revPBE gives the (001) surface of Sc2TaNbO8 (Immm) (3.4 Å film) an ionization potential of 5.9 eV.

SCAN predicts that an ordered Sc0.75Al0.25N(11-20) slab (R-3m) (6.3 Å slab) has an ionization potential of 3.9 eV.

AM05 gives an InPb4Te5(100) slab (I4/mmm) (9.0 Å slab) an ionization potential of 3.9 eV.

DFT (LDA) gives a (11-20) slab of InBP2 (≈7-Å-thick layer with the outermost P substituted by Sb, indices in the ordered crystal's lattice basis) an ionization potential of 4.8 eV.